Calculated properties

Crystal & Space group & Case & Functional & Remark & E$_{f}$ [eV] \\
\hline
Al$_{6}$PAs$_{5}$ & No. 156 & neutral Al vacancy (site 1 of 6), 36-atom simulation cell, with respect to the elemental phases & LDA & - & 4.01 \\
LaAgO2 & P63/mmc & neutral La-on-Ag antisite, 32-atom cell, from the pure elements & PBEsol & doubtful: it includes the strain energy of another functional's geometry & -1.85 \\
ordered Zn$_{0.25}$Cd$_{0.75}$S & No. 8 & neutral S-on-Cd antisite defect (site 2 of 3), 32-atom simulation cell, with respect to the elemental phases & LDA & doubtful: it includes the strain energy of another functional's geometry & 2.91 \\
ordered In$_{0.5}$Al$_{0.5}$Sb & No. 156 & neutral Al vacancy, 36-atom simulation cell, with respect to the elemental phases & PBE & doubtful: it includes the strain energy of another functional's geometry & 1.65 \\